Co3Pt3Ni2 [Immm], (100) surface, 9.1 Å film by EAM (force field) => γ_surf 2.43 J m⁻²
(010) LuO2 surface [No. 12], film 5.3 angstroms in thickness by r2SCAN+SOC => γ_surf 1.68 J m⁻²
(010) Y2Cu2O5 surface [No. 12], film 7.8 angstroms in thickness by MS-B86bl (remark: doubtful: it includes the strain energy of another functional's geometry) => γ_surf 0.95 J m⁻²
(11-20) TaNiSi surface [No. 166], film 7.7 angstroms in thickness by HSE06 (remark: doubtful: it includes the strain energy of another functional's geometry) => γ_surf 2.24 J m⁻²
ZrNiSi [P63mc], (11-20) surface, 4.0 Å film by LDA (remark: doubtful: it includes the strain energy of another functional's geometry) => γ_surf 2.54 J m⁻²
Fe5Pt5Pd2 [C2/m], (100) surface, 12.1 Å film by r2SCAN (remark: doubtful: it includes the strain energy of another functional's geometry) => γ_surf 2.13 J m⁻²
GaAl2B2As5 [R3m], (11-20) surface, 7.5 Å film by r2SCAN => γ_surf 0.60 J m⁻²
(010) Y6RhZn5 surface [No. 65], film 22.2 angstroms in thickness by PBEsol => γ_surf 1.23 J m⁻²
(010) SbAs2Se6 surface [No. 15], film 10.4 angstroms in thickness by HSE06 (remark: doubtful: it includes the strain energy of another functional's geometry) => γ_surf 0.08 J m⁻²
(110) NbWGe4 surface [No. 12], film 6.2 angstroms in thickness by LDA (remark: doubtful: it includes the strain energy of another functional's geometry) => γ_surf 2.00 J m⁻²
(001) LaYGe3 surface [No. 63], film 6.0 angstroms in thickness by PBEsol => γ_surf 1.04 J m⁻²
(010) Na6MgSn2 surface [No. 12], film 10.9 angstroms in thickness by r2SCAN => γ_surf 0.39 J m⁻²
CaYSe2F [P4/nmm], (100) surface, 4.0 Å film by HSE06 (remark: doubtful: it includes the strain energy of another functional's geometry) => γ_surf 0.45 J m⁻²
(110) TaWCr2 surface [No. 225], film 6.4 angstroms in thickness by r2SCAN+rVV10 => γ_surf 3.74 J m⁻²
(11-20) TiMo3Ga2C2 surface [No. 156], film 4.5 angstroms in thickness by HSE06 (remark: doubtful: it includes the strain energy of another functional's geometry) => γ_surf 2.49 J m⁻²
FeSi2 [P4/mmm], (101) surface, 7.1 Å film by MACE-MPA-0 (machine-learned potential) => γ_surf 1.65 J m⁻²
(100) LaRhGeO surface [No. 129], film 10.3 angstroms in thickness by MACE-MPA-0 (machine-learned potential) => γ_surf 1.22 J m⁻²
AgAlO2 [I-42d], (110) surface, 8.7 Å film by BLYP (remark: doubtful: it includes the strain energy of another functional's geometry) => γ_surf 1.10 J m⁻²
Cd2ZnSeTe2 [I-4m2], (100) surface, 6.6 Å film by PET-MAD-S 1.6 (machine-learned potential) => γ_surf 0.36 J m⁻²
PtS2 [Fd-3m], (001) surface, 7.5 Å film by HISS+SOC (remark: doubtful: it includes the strain energy of another functional's geometry) => γ_surf 0.97 J m⁻²
(001) V2Ni3 surface [No. 63], film 4.1 angstroms in thickness by PET-OMat-S (machine-learned potential) => γ_surf 2.29 J m⁻²
NbRuP [Pnma], (010) surface, 3.7 Å film by r2SCAN => γ_surf 2.44 J m⁻²
Mg3Bi2 [R-3c], (0001) surface, 17.2 Å film by PET-MAD-S 1.6 (machine-learned potential) => γ_surf 0.38 J m⁻²
(311) Cu3Au-type NbIr3 surface, film 7.0 angstroms in thickness by PET-MAD-S 1.6 (machine-learned potential) => γ_surf 3.37 J m⁻²
(110) LaAuIn surface [No. 62], film 8.1 angstroms in thickness by HSE06 (remark: doubtful: it includes the strain energy of another functional's geometry) => γ_surf 1.06 J m⁻²
tellurium (Te) [No. 152], (0001) face, film 6.0 angstroms in thickness by LDA => γ_surf 0.29 J m⁻²
(11-20) MoNiCu surface [No. 187], film 8.2 angstroms in thickness by SevenNet-0 (machine-learned potential) => γ_surf 1.80 J m⁻²
(001) AuAgSn2 surface [No. 11], film 21.1 angstroms in thickness by r2SCAN+SOC (remark: doubtful: it includes the strain energy of another functional's geometry) => γ_surf 0.46 J m⁻²
CoV [Pm-3m], (110) surface, 6.1 Å film by optB88-vdW (remark: doubtful: it includes the strain energy of another functional's geometry) => γ_surf 2.53 J m⁻²
(110) NbO-type tungsten mononitride surface, film 6.7 angstroms in thickness by rMS-RPBEl (remark: doubtful: it includes the strain energy of another functional's geometry) => γ_surf 3.43 J m⁻²
(010) Y2NiGe surface [No. 11], film 8.2 angstroms in thickness by r2SCAN+rVV10 => γ_surf 1.56 J m⁻²
aluminium orthovanadate (AlVO4) [No. 12], (001) face, film 18.1 angstroms in thickness by BEEF-vdW (remark: doubtful: it includes the strain energy of another functional's geometry) => γ_surf 0.36 J m⁻²